Computed values

According to WC, AgCuZn2 [P4/mmm] (ε = +4.5% along [110], all other strain components zero) has a N(E) within ~0.2 eV of E_F of 0.262 states/eV per atom and a mean magnitude of the group velocity on the Fermi surface of 11.89 10⁵ m/s.
According to MACE-MPA-0 (machine-learned potential), CdS [P63mc] (on the lattice of CdSe) has an elastic tensor component C44 of 15.52 GPa, a ν (Hill average) of 0.225, a v_L (polycrystal) of 3.456 km s⁻¹, a speed of sound (shear waves, polycrystal) of 2.059 km s⁻¹ and a Debye temperature from elastic constants of 217.6 K. In experiments on unstrained CdS (P63mc), the C44 is 14.9 GPa, the longitudinal speed of sound is 4.25 km/s (single crystal, low temperature, resonant Brillouin scattering) and the Debye temperature is 215 K (from elastic constants, low-temperature limit, T = 0). In experiments on unstrained CdS (hexagonal, P63mc), the Poisson's ratio is 0.38 (293 K, polycrystal average from single-crystal data). In experiments on unstrained CdS (wurtzite, P63mc), the transverse speed of sound is 1.84 km/s.
According to PBEsol+D3(BJ), C [Fd-3m] (remark: without LO-TO splitting) has an ω_max(Γ) of 1319 cm-1. Experiment gives it a highest zone-centre phonon of 1332 cm⁻¹ (diamond, single crystal, T2g, Raman).
At the PBE level, LiSbSe2 [Pmmm] shows a volume of 23.2 Å^3/atom.
According to LDA, a 2D form of HfSnSe2Te2 has a N(E) within ~0.2 eV of E_F of 0.265 states/eV per atom.
At the PW91 level, TaC [P63/mmc] (at 3 gigapascals) (remark: doubtful: it includes the strain energy of another functional's geometry) shows an enthalpy relative to the rock-salt phase of 194.2 meV per atom.
At the MACE-MPA-0 (machine-learned potential) level, OsCoNiSi6 [Imm2] shows a volume of 14.0 Å^3/atom.
According to PBEsol, ZnPb [P-6m2] (remark: without LO-TO splitting) has an ω_max(Γ) of 142 cm-1.